Q: What does HSE06 ΔSCF on r2SCAN geometries give for Pt_Mg in rocksalt magnesia (charge -2, atom: Mg with 4 O at 1.98 to 2.17 Å and 1 Pt at 2.34 Å, 2.3 Å from the defect) (remark: such values missed their lab check, which had only other elements; the frozen core may make Mg's shifts 10 to 20% too large)?
A: The Mg 2p core-level shift relative to the perfect crystal is -1.26 eV.

Task: estimate the r2SCAN ΔSCF result for Mg on B's site next to interstitial H in h-BN (P63/mmc) (at the measured lattice, charge 0, atom: Mg with 4 N at 1.91 to 2.16 Å and 1 H at 2.00 Å, part of the defect) (remark: such values missed their lab check, which had only other elements; the frozen core may make Mg's shifts 10 to 20% too large).
Answer: Mg 2p XPS chemical shift vs. Mg on the B site (q = -1) 2.46 eV, Mg 2p BE shift due to initial-state effects, relative to the Mg-on-B defect at q = -1 2.42 eV and core-hole screening contribution to the Mg 2p binding-energy shift with respect to substitutional Mg_B with charge -1 0.04 eV